Q: What does DFT-PBEsol give for YInSe2 (R-3m, no. 166) (remark: doubtful)?
A: The electron effective mass is 0.60 m_0.

Task: estimate the r2SCAN+D3(BJ)-ATM result for ordered Zr0.5Ti0.5N (R-3m, no. 166).
Answer: (ρλ)_ab 7.276 10⁻¹⁶ Ω m², ρλ figure of merit for c-axis transport 6.551 10⁻¹⁶ Ω m² and relative energy E_rel (reference: P-6m2 structure) -94.44 meV atom⁻¹